At the r2SCAN meta-GGA level, NZP-type SrTi<sub>4</sub>(PO<sub>4</sub>)<sub>6</sub> shows a second-order elastic constant C<sub>15</sub> of -2.2 GPa. According to r2SCAN meta-GGA, Co<sub>2</sub>Ni<sub>4</sub>Ga<sub>2</sub>C in #123 has a second-order elastic constant C<sub>11</sub> of 364 GPa, a second-order elastic constant C<sub>12</sub> of 116 GPa, a second-order elastic constant C<sub>13</sub> of 153 GPa, a second-order elastic constant C<sub>33</sub> of 279 GPa, a second-order elastic constant C<sub>44</sub> of 107 GPa and a second-order elastic constant C<sub>66</sub> of 97.8 GPa. At the r²SCAN+rVV10 level, CaLa<sub>2</sub>SnN in #123 shows a second-order elastic constant C<sub>11</sub> of 151 GPa, a second-order elastic constant C<sub>12</sub> of 36.7 GPa, a second-order elastic constant C<sub>13</sub> of 40.5 GPa, a second-order elastic constant C<sub>33</sub> of 120 GPa, a second-order elastic constant C<sub>44</sub> of 53.1 GPa and a second-order elastic constant C<sub>66</sub> of 36.9 GPa. At the r2SCAN meta-GGA level, NbSn<sub>2</sub> in #70 shows a second-order elastic constant C<sub>44</sub> of 34.7 GPa, a second-order elastic constant C<sub>55</sub> of 52.7 GPa and a second-order elastic constant C<sub>66</sub> of 55.6 GPa. According to r2SCAN meta-GGA, W<sub>3</sub>CoB<sub>3</sub> in #63 has a second-order elastic constant C<sub>11</sub> of 591 GPa, a second-order elastic constant C<sub>12</sub> of 248 GPa, a second-order elastic constant C<sub>13</sub> of 244 GPa, a second-order elastic constant C<sub>22</sub> of 640 GPa, a second-order elastic constant C<sub>23</sub> of 192 GPa and a second-order elastic constant C<sub>33</sub> of 650 GPa. At the r2SCAN meta-GGA level, Ti<sub>5</sub>WC<sub>6</sub> in #12 shows a second-order elastic constant C<sub>11</sub> of 568 GPa, a second-order elastic constant C<sub>12</sub> of 141 GPa, a second-order elastic constant C<sub>13</sub> of 148 GPa, a second-order elastic constant C<sub>22</sub> of 568 GPa, a second-order elastic constant C<sub>23</sub> of 150 GPa and a second-order elastic constant C<sub>33</sub> of 558 GPa. According to r2SCAN meta-GGA, ScMg<sub>5</sub>Ag<sub>4</sub> in #123 has a second-order elastic constant C<sub>11</sub> of 83.2 GPa, a second-order elastic constant C<sub>12</sub> of 51.3 GPa, a second-order elastic constant C<sub>13</sub> of 59.1 GPa, a second-order elastic constant C<sub>33</sub> of 72.1 GPa, a second-order elastic constant C<sub>44</sub> of 52.9 GPa and a second-order elastic constant C<sub>66</sub> of 44.1 GPa. At the r2SCAN meta-GGA level, Hf<sub>2</sub>GeAs in #166 shows a second-order elastic constant C<sub>11</sub> of 222 GPa, a second-order elastic constant C<sub>12</sub> of 67.5 GPa, a second-order elastic constant C<sub>13</sub> of 95.4 GPa, a second-order elastic constant C<sub>33</sub> of 192 GPa, a second-order elastic constant C<sub>44</sub> of 106 GPa and a second-order elastic constant C<sub>14</sub> of 39.4 GPa. According to r2SCAN meta-GGA, BaAg<sub>2</sub>F<sub>8</sub> in #82 has a second-order elastic constant C<sub>16</sub> of -2.8 GPa. At the r²SCAN+rVV10 level, YInTe<sub>2</sub> in #10 shows a second-order elastic constant C<sub>44</sub> of 5.7 GPa, a second-order elastic constant C<sub>55</sub> of 22.6 GPa, a second-order elastic constant C<sub>66</sub> of 15.2 GPa, a second-order elastic constant C<sub>15</sub> of 6.3 GPa, a second-order elastic constant C<sub>25</sub> of -7.3 GPa and a second-order elastic constant C<sub>35</sub> of -7.0 GPa. According to r²SCAN+rVV10, Ag<sub>3</sub>CrSe<sub>4</sub> in #215 has a second-order elastic constant C<sub>11</sub> of 38.3 GPa, a second-order elastic constant C<sub>12</sub> of 14.3 GPa and a second-order elastic constant C<sub>44</sub> of 1.7 GPa. At the r2SCAN meta-GGA level, V<sub>4</sub>WMo in #216 shows a second-order elastic constant C<sub>11</sub> of 366 GPa, a second-order elastic constant C<sub>12</sub> of 173 GPa and a second-order elastic constant C<sub>44</sub> of 88.0 GPa.